Computed values

HfRh3 [Pm-3m] by BLYP -> energy of formation -0.75 eV per atom